According to RPBE at r²SCAN's lattice, the Ga(Ge)-Si(Ge) complex in tetragonal GeO₂ (defect charge -1, point group C2v) has a ⟨d(Si–O)⟩ over 4 O neighbors of the defect Si of 1.778 Å.